DFT results

When Ti5W [Cmmm] is calculated with r²SCAN, the largest local moment is 0.93 μB, the magnetic polarization J is 0.50 T, the abs(P(EF)) is 18 % and the magnetic energy difference ΔE = E_other − EFM (lowest-energy other order) is 18 meV per magnetic atom.